Computed values

wurtzite AlN with Sc on 8.33% of the cation sites, (0001) film at -1% biaxial strain, one quasi-random Al44Sc4N48 cell / LDA (remark: the same calculation in HSE06 missed its lab check) / theoretical bandgap (counting any defect levels): 4.26 eV
CH₃CCHCCH₃* on Al-terminated RuAl(100) / optB88-vdW//rev-vdW-DF2 (remark: the same calculation in rev-vdW-DF2 missed its lab check) / ΔEf [CH₄(g)/H₂(g) reference]: 4.36 eV
the reaction CH3NH* → CH2NH* + H* on Al/Ni-terminated NiAl(110) / harmonic transition-state theory on rev-vdW-DF2 (remark: this method missed its lab check on barriers) / decadic logarithm of the forward rate coefficient in s⁻¹ at 200 °C: 2.9 / decadic logarithm of the forward rate coefficient in s⁻¹ at 300 °C: 4.6 / decadic logarithm of the forward rate coefficient in s⁻¹ at 400 °C: 5.8 / log₁₀(k_−1/s⁻¹), reverse step, per site with θ = 1 for each reacting adsorbate, T = 300 °C: 7.7
chlorine incorporated in place of oxygen in a low-density amorphous InGaZnO₄ network (mass density 5.24 g/cm³) / r²SCAN (remark: a learned potential made the glass; not checked against measurements) / std. dev. of ΔEr among sites (O vacancy filling, reactant ½Cl₂, charge state 0 to +1, Fermi level at the CB minimum): 0.45 eV / std. dev. of ΔEr among sites (O vacancy filling, reactant ½Cl₂, charge state +2 to +1, Fermi level at the CB minimum): 0.52 eV
initially bare Ir(100), after adsorbing 6.8 H per nm², reaction 1/2 H2(g) → H(surface), 1.18 nm² cell / RPBE//r2SCAN+rVV10 (remark: r2SCAN+rVV10 missed its lab check) / mean energy change of the reaction on going from zero to this coverage: -0.51 eV / mean ΔE_rxn from 3.4 nm⁻² up to this coverage: -0.49 eV
cyclo[CH2CH2CH2CH2CHCH] adsorbed on Si-terminated TiSi(210) (axes b < c < a) / optB88-vdW//rev-vdW-DF2 (remark: the same calculation in rev-vdW-DF2 missed its lab check on binding energies) / harmonic Gibbs free energy of adsorption at 10 Pa and 200 °C: 0.32 eV / harmonic Gibbs free energy of adsorption at 10 Pa and 300 °C: 0.56 eV / harmonic Gibbs free energy of adsorption at 10 Pa and 400 °C: 0.80 eV
reaction Mo(N(CH3)2)3(NH)* → Mo(N(CH3)2)3* + NH* on Mo/N-terminated β-Mo2N(001) / RPBE//rev-vdW-DF2 (remark: this method puts whole depositions too far uphill) / ΔEr (each adsorbed species calculated separately): -0.31 eV
gas-phase ion-pair formation e⁻ + TiCpH3 → TiH3⁺ (rearranged) + Cp⁻ + e⁻ / CCSD(T)//ωB97X-D3(BJ) (remark: not checked against measurements; some of this molecule's thresholds have a large triples correction) / thermodynamic threshold (T = 0 K): 9.69 eV